First-principles data

With DFT-PBEsol, we obtain for MgAg₂C₂O₆ (R3̄, no. 148) an average volume per atom of 10.9 Å³ per atom.
With BEEF-vdW, we obtain for InPu₂Ge (P4/mmm, no. 123) (remark: not the ground state) an average volume per atom of 25.0 Å³ per atom.
Calculations on Al₂PtCo₃Ir₂ (Pmmm, no. 47) with MACE-MPA-0 (machine-learned potential) yield an average volume per atom of 13.1 Å³ per atom.
With hybrid DFT (HSE06), we obtain for CdNa₂SiSe₃Te (Cm, no. 8) (under an applied pressure of 0.5 GPa) an average volume per atom of 27.5 Å³ per atom.
With DFT (r2SCAN), we obtain for Pt₆Pd₂Si (Immm, no. 71) an average volume per atom of 14.9 Å³ per atom.
Calculations on ZrAl₂BaO₆ (P2₁/c, no. 14) (under an applied pressure of 5 GPa) with rigid-ion Morse (force field) yield an average volume per atom of 12.8 Å³ per atom.
Calculations on Hf₃B₄ (Immm, no. 71) (under an applied pressure of 15 GPa) with hybrid DFT (HSE06) yield an average volume per atom of 10.9 Å³ per atom.
Calculations on LuAlH4F2 (I4/mmm) with SevenNet-l3i5 (machine-learned potential) yield an average volume per atom of 14.1 Å³ per atom.